Within r²SCAN+rVV10, CsHS<sub>6</sub> (P-1) is found to have a convex hull distance ΔE<sub>hull</sub> of 0.0 meV/atom, an atomisation energy per atom of 3.08 eV atom⁻¹ and a density of 2.77 g/cm^3.
SnZnHfMg (Pmmm) was studied in DFT-r2SCAN, where its number of electrons in occupied 5d states per Hf atom equals 3.8, its Hf 5d-band center vs. E<sub>F</sub> (occupied states) equals -2.31 eV, its number of electrons in occupied 3d states per Zn atom equals 10, its Zn 3d-band center vs. E<sub>F</sub> (occupied states) equals -7.72 eV, its number of electrons in occupied 5s states per Sn atom equals 1.5 and its Sn 5s-band center vs. E<sub>F</sub> (occupied states) equals -8.52 eV.